{"compound": "BaBe2N2", "space_group": "I4/mcm", "method": "HSE06 hybrid DFT", "calculated smallest direct gap [eV]": 2.38}
{"compound": "Ca3Cu2P2S", "space_group": "R-3m", "method": "HSE06 hybrid DFT", "calculated smallest direct gap [eV]": 1.84}
{"compound": "CsTaSe3", "space_group": "Cmc21", "method": "HSE06 hybrid DFT", "calculated smallest direct gap [eV]": 0.72}
{"compound": "PbTi2SnO6", "space_group": "C2/m", "method": "HSE06 hybrid DFT", "calculated smallest direct gap [eV]": 2.68}